{"formula": "PdAg2Zn4", "sg": "P2/m", "xc": "DFT (r2SCAN)", "compression modulus [GPa]": 104}
{"formula": "hexagonal PtZn2Al", "sg": "P6_3/mmc, no. 194", "xc": "DFT (r2SCAN)", "compression modulus [GPa]": 137}
{"formula": "tetragonal Y3ZrIr4", "sg": "P4/mmm, no. 123", "xc": "DFT (r2SCAN)", "compression modulus [GPa]": 151}
{"formula": "orthorhombic AlSnO(BO3)", "sg": "Pnma, no. 62", "xc": "DFT (r2SCAN)", "compression modulus [GPa]": 99}